Computed values

DFT (PBE) run on Co4Pt2TiNiAl8 (Imm2, no. 44) finished: formation energy per atom = -0.62 eV atom⁻¹
DFT (PBEsol) run on GeSi3 (P-4m2, no. 115), Ga_{Ge} defect, 1 in 8 finished: calculated occupied-unoccupied gap = 0.000 eV
HSE06@PBE run on BeCl2 (P-3m1, no. 164), 2D slab, 3 layers finished: calculated lowest direct bandgap = 7.667 eV
PET-OMAD-S (machine-learned potential) run on SnF2 (P41212, no. 92), (0 0 1) slab, 15.0 Å film finished: surface energy σ = 0.28 J/m²